{"compound": "palladium thallium fluoride (PdTl2F6)", "space_group": "Fm-3m", "system": "(110) surface plane, 6.0 Å film", "method": "GGA-PBEsol", "ionisation energy [eV]": 7.2}
{"compound": "BaGaSbF", "space_group": "P4/nmm", "system": "(100) surface plane, 9.6 Å film", "method": "HSE", "ionisation energy [eV]": 3.6}